When a Ga atom (neighbours O at 1.87, 1.89 and 1.91 Å; H at 1.56 Å; nearest metal In at 2.91 Å; 1.53 Å from the defect) at an O vacancy holding one H (charge +1; as H on metal; the missing O was bonded to 1 Ga and 2 Zn; nearest metals Ga at 1.5 Å, Zn at 2.0 Å, Zn at 2.6 Å, Ga at 2.9 Å and Ga at 2.9 Å) in a-InGaZnO4 obtained at a quenching rate of 3 K ps⁻¹ is calculated with r2SCAN ΔSCF (remark: not checked against measurements; a learned potential made the glass; includes a lasting rearrangement of the glass; without the cell's charged background, about 0.2 eV higher per unit of positive charge), the ΔE_B(Ga 2p) with respect to the pristine-film Ga average is 0.05 eV.
We ran HSE06 ΔSCF on r2SCAN geometries on the O–H complex (O_i–H_i) in monoclinic gallium oxide (charge +1, on the O site with 3 Ga at 1.84 to 1.94 Å, atom: Ga with 4 O at 1.81 to 1.95 Å, 2.2 Å from the defect) (remark: such values missed their lab check, which had only other elements) and found that its Ga 2p core-level shift relative to the same site in the perfect crystal is 0.76 eV and its Ga 2p core-level binding energy shift relative to the average over Ga sites in the perfect crystal is 0.80 eV.